DFT (LDA) predicts that a vdW heterobilayer (top layer CdBr2, bottom layer InSe, parallel orientation, AbbA CaB stacking) (sites lettered from the bottom, anions in capitals, strained to a common lattice) (remark: not checked against measurements) has a theoretical band gap of 1.59 eV.

HSE06 on r²SCAN+rVV10 geometries gives the polar o-phase of HfO2 (Pca2_1) with Sn substituting 3.12% of the cations and 3.12% of the O sites left vacant without charge compensation (stress-free, one quasi-random Hf31SnO62 cell, uniform polarization reversal through the tetragonal structure) a theoretical band gap (at the transition state) of 2.61 eV.